First-principles data

monoclinic SnGe5SeTe5 (space group Pm) / DFT (r2SCAN) (remark: doubtful) / electron effective mass 0.22 m_e
orthorhombic GaSCl (space group Amm2), +1.5% biaxial strain in the (001) plane / r2SCAN+D4 / electron effective mass 0.32 m_e
hexagonal RbBeP (space group P63/mmc) / optPBE-vdW (remark: doubtful) / electron effective mass 0.37 m_e
orthorhombic Ga2AlPAs2 (space group Imm2) / DFT-PBEsol (remark: doubtful) / electron effective mass 0.08 m_e
monoclinic ordered ZnS0.5Se0.5 (space group Cm) / DFT-PBEsol / electron effective mass 0.13 m_e
PbCrF4 (space group C2/m) / DFT-PBEsol / electron effective mass 0.58 m_e
monoclinic C2H4N2Se2 (space group P21/c) / rVV10 / electron effective mass 1.11 m_e
monoclinic ordered CdPb4Se1.5S0.5Te3 (space group Pm) / DFT (r2SCAN) (remark: doubtful: the cells may differ in a second way, such as a distortion that only some of them made, so their differences needn't come from the stated change) / electron effective mass 0.64 m_e
chalcopyrite CuAlSe2 (space group I-42d), +3% biaxial strain in the (100) plane / hybrid DFT (HSE06) / electron effective mass 0.16 m_e
monoclinic C6H4S4 (space group P21/c) / HISS (remark: doubtful) / electron effective mass 1.25 m_e
Ga3Al5P7As (space group R3m) / DFT (r2SCAN) / electron effective mass 0.36 m_e
triclinic ordered Si0.375Ge0.625O2 (space group P1) / PBEsol+D3 / electron effective mass 0.44 m_e
InGa4Sb5 (space group Cm) / DFT (r2SCAN) (remark: doubtful: the gap is so narrow that the bands may be inverted) / electron effective mass 0.02 m_e
monoclinic Ba3Sc2Bi4 (space group C2/m), +0.75% biaxial strain in the (100) plane / DFT (r2SCAN) / electron effective mass 1.14 m_e
orthorhombic BaLa2O4 (space group Cmcm), +1.5% uniaxial strain along [100] / DFT-PBEsol / electron effective mass 0.77 m_e
B2 BaO / revTPSS / electron effective mass 0.45 m_e [experimental value: BaO (phase not stated): electron mass = 0.59 m_e (600 K, Hall mobility)]